{"formula": "clean Cu(111) surface", "case": "reaction HfCp(NMe2)3 → C11H22HfN3* + H* (by C-H scission; HfCp(NMe2)3 = (cyclopentadienyl)tris(dimethylamido)hafnium) at a full inhibitor layer of iodoethane (bound by EtI → C2H5* + I*; 2.7 per nm²), cell footprint 1.48 nm²", "xc": "r2SCAN+rVV10", "remark": "an unconfirmed saddle; the inhibitors move aside, over an unknown barrier", "Bader charge of the reacting Cu atom at the transition state [e]": 0.07, "Bader charge of the reacting C atom at the transition state [e]": 0.56, "Bader charge of the reacting H atom at the transition state [e]": -0.24}